Calculated properties

Mn5TiO12 (Cmmm, orthorhombic), gap: HSE06, wavelength: 193, thickness: 500 by r2SCAN with independent particles and HSE06's gap, at long wavelengths → static refractive index in the independent-particle approximation 2.81, static birefringence Δn (IPA) 0.183
LaTa3O6 (P6322), gap: HSE06, wavelength: 589, thickness: 500 by r2SCAN with independent particles and HSE06's gap, at long wavelengths → static refractive index in the independent-particle approximation 2.67, static birefringence Δn (IPA) 0.603
SrSb2Te6Se4 (C2221, orthorhombic), gap: HSE06, wavelength: 589, thickness: 50 by r2SCAN with independent particles and HSE06's gap, at long wavelengths → static refractive index in the independent-particle approximation 4.09, static birefringence Δn (IPA) 0.283
PdO2 (Pnnm, orthorhombic), gap: G0W0, wavelength: 248, thickness: 500 by r2SCAN+rVV10 with independent particles and G0W0's gap, at long wavelengths → static refractive index in the independent-particle approximation 4.21, static birefringence Δn (IPA) 0.143
SbAs9Cl26 (P1), gap: HSE06, wavelength: 589, thickness: 500 by r2SCAN with independent particles and HSE06's gap, at long wavelengths → static refractive index in the independent-particle approximation 1.97, static birefringence Δn (IPA) 0.242
Li8Cu8B9C30N9I16 (P2, monoclinic), gap: HSE06, wavelength: 589, thickness: 500 by r2SCAN+rVV10 with independent particles and HSE06's gap, at long wavelengths → static refractive index in the independent-particle approximation 2.54, static birefringence Δn (IPA) 0.927
LiLuMg18Se16S4 (P3m1, trigonal), gap: G0W0, wavelength: 490, thickness: 500 by r2SCAN with independent particles and G0W0's gap, at long wavelengths → static refractive index in the independent-particle approximation 2.27, static birefringence Δn (IPA) 0.000
NaScTi2O6 (R-3, rhombohedral), gap: HSE06, wavelength: 589, thickness: 500 by r2SCAN with independent particles and HSE06's gap, at long wavelengths → static refractive index in the independent-particle approximation 1.93, static birefringence Δn (IPA) 0.304
Na2S3 (C2/c, monoclinic), gap: HSE06, wavelength: 589, thickness: 500 by r2SCAN+rVV10 with independent particles and HSE06's gap, at long wavelengths → static refractive index in the independent-particle approximation 2.09, static birefringence Δn (IPA) 0.575
MnZnAl3Sb3Te2 (R3m), gap: HSE06, wavelength: 248, thickness: 500 by r2SCAN+rVV10 with independent particles and HSE06's gap, at long wavelengths → static refractive index in the independent-particle approximation 2.97, static birefringence Δn (IPA) 0.054
ordered Sr0.5Ca0.5O2 (C2/m, monoclinic), gap: HSE06, wavelength: 589, thickness: 500 by r2SCAN with independent particles and HSE06's gap, at long wavelengths → static refractive index in the independent-particle approximation 1.76, static birefringence Δn (IPA) 0.170
YWB4 (Pbam, orthorhombic), gap: HSE06, wavelength: 285, thickness: 500 by r2SCAN with independent particles and HSE06's gap, at long wavelengths → static refractive index in the independent-particle approximation 5.32, static birefringence Δn (IPA) 0.433